Compound, Symmetry, System, Method, Remark, Surface energy [J/m²]
sulvanite-type Cu3VTe4, P-43m, (311) surface, r²SCAN+rVV10, may be polar, 0.69
(010)-oriented CuGe₂P₃ surface, Cc, -, r2SCAN, -, 0.88
(101)-oriented Ba₂ZnSe₃ surface, Pnma, -, r²SCAN+rVV10, -, 0.61
(103)-oriented Sc₄AuCd₃ surface, P4/mmm, -, r2SCAN, -, 1.31
YNi4Ga6, P-6m2, "(20-21) surface, no spin", r2SCAN, -, 1.30
(101)-oriented Ba₃Lu₂O₆ surface, I4/mmm, -, r2SCAN, -, 0.75
(201)-oriented MnGa₄ surface, Pnnm, -, r2SCAN, -, 0.77
Fe8Co, I4/mmm, (211) surface, r2SCAN, -, 2.71
(101̄2)-oriented Mn₃Fe₂Si₃ surface, P6₃/mcm, -, r2SCAN, -, 1.91
(001)-oriented GdNi₂P₂ surface, I4/mmm, -, r2SCAN, -, 1.44
(001)-oriented ReCoBe surface, Imma, -, r2SCAN, -, 3.20
(512̄)-oriented AgZnInTe₃ surface, Cm, -, r²SCAN+rVV10, -, 0.40